Calculated properties

MACE-MPA-0 (machine-learned potential) run on monoclinic Y2HfZrO7 (Cm, No. 8) finished: lowest optical-branch frequency at the BZ center (negative for an imaginary mode) = -32.89 cm⁻¹
PBE run on trigonal Al2AsP (P3m1, No. 156), +3% (10-10) biaxial strain finished: lowest optical-branch frequency at the BZ center (negative for an imaginary mode) = 92.14 cm⁻¹, one-third of the trace of the high-frequency dielectric tensor = 9.043
MACE-MPA-0 (machine-learned potential) run on As2STe2, two-dimensional (2D) nanosheet finished: lowest optical-branch frequency at the BZ center (negative for an imaginary mode) = -71.05 cm⁻¹
PBEsol run on InB2N3 (Cmc21), -0.75% biaxial strain in the (100) plane finished: lowest optical-branch frequency at the BZ center (negative for an imaginary mode) = 84.59 cm⁻¹
PBE run on WC-type tantalum carbide finished: lowest optical-branch frequency at the BZ center (negative for an imaginary mode) = 488.8 cm⁻¹
rigid-ion Morse (force field) run on tetragonal STO, +1.5% (001) biaxial strain, out-of-plane dimension fixed (remark: doubtful: this method may have relaxed the cell to another structure than the given one) finished: lowest optical-branch frequency at the BZ center (negative for an imaginary mode) = 156.9 cm⁻¹
RPBE run on trigonal MnCuTe2 (P-3m1, No. 164) finished: lowest optical-branch frequency at the BZ center (negative for an imaginary mode) = 96.61 cm⁻¹
r2SCAN run on tetragonal GaSbP2 (P-4m2, No. 115), external pressure of 1.5 GPa finished: lowest optical-branch frequency at the BZ center (negative for an imaginary mode) = 42.95 cm⁻¹
r2SCAN+rVV10 run on trigonal hafnium ditelluride (P-3m1, No. 164) finished: lowest optical-branch frequency at the BZ center (negative for an imaginary mode) = 94.86 cm⁻¹
PET-OMAD-S (machine-learned potential) run on trigonal ScInAlN3 (P3m1, No. 156) finished: lowest optical-branch frequency at the BZ center (negative for an imaginary mode) = 132.9 cm⁻¹
PBEsol run on orthorhombic ZnHgSTe (Pmm2, No. 25), +3% [100]/[001] shear strain finished: lowest optical-branch frequency at the BZ center (negative for an imaginary mode) = 31.50 cm⁻¹
r2SCAN run on CaF2-type nickel disilicide, uniaxial ε_[001] = -3%, ε⊥ = 0 finished: lowest optical-branch frequency at the BZ center (negative for an imaginary mode) = 335.7 cm⁻¹
PET-OMat-S (machine-learned potential) run on tetragonal Ba2NbTiO6 (P4/mmm, No. 123), +2.25% [100]/[001] shear strain finished: lowest optical-branch frequency at the BZ center (negative for an imaginary mode) = -64.54 cm⁻¹
LDA run on NaYAsBr (R3m) finished: lowest optical-branch frequency at the BZ center (negative for an imaginary mode) = 75.49 cm⁻¹
PET-OMAD-S (machine-learned potential) run on tetragonal ZnAl7 (P4/mmm, No. 123) finished: lowest optical-branch frequency at the BZ center (negative for an imaginary mode) = 112.8 cm⁻¹
PBEsol run on w-boron nitride, -2% (10-10) biaxial strain finished: lowest optical-branch frequency at the BZ center (negative for an imaginary mode) = 468.3 cm⁻¹